First-principles data

A neutral Se-site vacancy (V_{Se}) (next to 2 Cd, 1 Hg and 1 Zn) in Zn2HgCd3Se6 [Cm] (relative to the pure elements, supercell of 36 atoms) was studied in r2SCAN+rVV10 (remark: doubtful: it includes the strain energy of another functional's geometry), where its formation energy equals 2.10 eV.

Within r2SCAN meta-GGA, a neutral Ir-site vacancy (V_{Ir}) (site 2 of 3) in Ir5Fe [Cmmm] (Ir-rich case, periodic cell with 48 atoms) is found to have a formation energy of 2.03 eV.

A neutral Cd-site vacancy (V_{Cd}) (site 1 of 5) in ZnCd5S3Se3 [P3m1] (relative to the pure elements, supercell of 36 atoms) was studied in DFT (PBEsol) (remark: doubtful), where its formation energy equals 3.55 eV.

Within rMS-RPBEl, a neutral Cu interstitial defect (Cu_{i}) in Zn3Cd4Te7 [Imm2] (relative to the pure elements, supercell of 28 atoms) (remark: doubtful: it includes the strain energy of another functional's geometry) is found to have a formation energy of 1.89 eV.

A neutral Y-site vacancy (V_{Y}) (site 1 of 3) in Zr3Y5N8 [R-3m] (relative to the pure elements, supercell of 32 atoms) was studied in HSE06 hybrid DFT (remark: doubtful: it includes the strain energy of another functional's geometry), where its formation energy equals 5.09 eV.

Within DFT (PBEsol), a neutral He interstitial in Ag3GeS4 [I-42m] (32-atom cell, from the pure elements) is found to have a formation energy of 0.70 eV.

A neutral Rh-site vacancy (V_{Rh}) in Rh2FeS4 [I41/amd] (relative to the pure elements, supercell of 28 atoms) was studied in r2SCAN meta-GGA, where its formation energy equals 1.74 eV.

Within DFT (PBEsol), a neutral Cl-site vacancy (V_{Cl}) (next to 1 Ag) in AuAgFr2Cl6 [I4/mmm] (relative to the pure elements, supercell of 30 atoms) is found to have a formation energy of 1.66 eV.

Within PBEsol+D3, a neutral P vacancy (site 2 of 4) in In2PAs [Cm] (32-atom cell, from the pure elements) (remark: doubtful: it includes the strain energy of another functional's geometry) is found to have a formation energy of 2.33 eV.

Within DFT (PBEsol), a neutral Nb-on-Be antisite (Nb_{Be}) (12-fold site) in NbBe12 [I4/mmm] (Nb-rich case, periodic cell with 52 atoms) is found to have a formation energy of 3.80 eV.

A neutral Se-site vacancy (V_{Se}) (site 2 of 5) in ordered In0.625Ga0.375Te0.375Se0.625 [P1] (relative to the pure elements, supercell of 32 atoms) was studied in r2SCAN+D3(BJ), where its formation energy equals 2.81 eV.

A neutral Pd-on-Fe antisite (Pd_{Fe}) in Pd4RhFe4 [I4/mmm] (relative to the pure elements, supercell of 27 atoms) was studied in r2SCAN meta-GGA, where its formation energy equals -0.24 eV.

A neutral Bi-on-Te antisite (Bi_{Te}) (site 4 of 4) in BiTe2 [C2/m] (Te-rich case, periodic cell with 36 atoms) was studied in r2SCAN+D4+SOC (remark: doubtful: it includes the strain energy of another functional's geometry), where its formation energy equals 0.76 eV.

A neutral Nb-on-Te antisite (Nb_{Te}) (site 1 of 2) in W3NbSe6Te2 [P3m1] (relative to the pure elements, supercell of 36 atoms) was studied in MS-B86bl (remark: doubtful: it includes the strain energy of another functional's geometry), where its formation energy equals 2.78 eV.

Within r2SCAN meta-GGA, a neutral Ga-on-Te antisite in MgGaAlSe3Te [P1] (35-atom cell, from the pure elements) is found to have a formation energy of 2.65 eV.

A neutral Ti-site vacancy (V_{Ti}) in NbTiZr2N4 [P4mm] (relative to the pure elements, supercell of 32 atoms) was studied in HSE06 hybrid DFT (remark: doubtful: it includes the strain energy of another functional's geometry), where its formation energy equals 2.41 eV.